Formula; Space group; Case; Theory; Remark; ΔE_sub [eV]
ikunolite (Bi4S3); R-3m; P substituting for S (6-fold site), 1 in 12; r²SCAN+D3(BJ); -; 1.05
Y3Sc2InN6; Cm; Pb substituting for Y (site 2 of 3), 1 out of 6; PBEsol; -; 5.94
Ba2Nb2O7; Cmc21; Sn substituting for Nb (6-fold site), 1 out of 8; HSE06; -; 6.98
Al4AsSb3; I-42m; Zn substituting for Al (site 1 of 2), 1 in 16; PBEsol; -; 0.69
TaW2MoP4; P3m1; Zr substituting for W (site 1 of 2), 1 out of 8; BEEF-vdW; doubtful: it includes the strain energy of another functional's geometry; -1.81
Y3Ag3Ga8; C2/m; La substituting for Y (17-fold site), 1 out of 6; r2SCAN; -; 0.04
BaSbGaS4; P21/m; Cd substituting for Ga, 1 out of 4; N12; doubtful: it includes the strain energy of another functional's geometry; 2.31
Na3TaS4; I-42m; Ru substituting for Ta, 1 out of 5; HSE06; -; 4.50